Crystal; Space group; Theory; Density of states N(E) averaged over approximately E_F ± 0.2 eV [states/eV per atom]
SnNi3S4; P-43m, #215; LAK; 0.910